Computed values

compound & symmetry & method & result \\
\hline
LaCrZr2N4 & Cmcm & r2SCAN & C11 333 GPa; C12 139 GPa; C13 107 GPa; C22 381 GPa; C23 116 GPa; C33 338 GPa \\
monoclinic Mg2Au3Al2 & C2/m & r2SCAN & volume 18.1 Å³/atom \\
rhombohedral Tl6UO6 & R-3 & r²SCAN+SOC & spin splitting of the valence band 0.00 meV; k-linear spin-splitting coefficient of the valence band 0.00 eV Å; CB spin splitting 0.00 meV; linear spin-splitting coefficient of the conduction band 0.00 eV Å \\
tetragonal Ba2Mg4AgSn3 & P-4m2 & r2SCAN & Ba 5d projected DOS at the Fermi level (states/eV per Ba atom) 0.68; Ag 4d projected DOS at the Fermi level (states/eV per Ag atom) 0.018; Sn 5s projected DOS at the Fermi level (states/eV per Sn atom) 0.013; Sn 5p projected DOS at the Fermi level (states/eV per Sn atom) 0.37 \\
orthorhombic Ni3Pt2 & Fdd2 & r2SCAN & local magnetic moment on Pt 0.37 μB \\
RaSrCo2O6 & Amm2 & r²SCAN+U & average Ra Bader charge 1.67 e; average Sr Bader charge 1.70 e; average Co Bader charge 1.60 e; average O Bader charge -1.09 e \\
orthorhombic Ba3TiAs4 & Pnma & r²SCAN+rVV10 shifted to the HSE06 gap & refractive index for 589 nm light polarised parallel to the a-axis 3.92; refractive index for 589 nm light polarised parallel to the b-axis 3.78; refractive index along the c axis at 589 nm 3.72 \\
Ba3In2Se6 & C2/c & r²SCAN+rVV10 & average electron effective mass 0.27 m₀ \\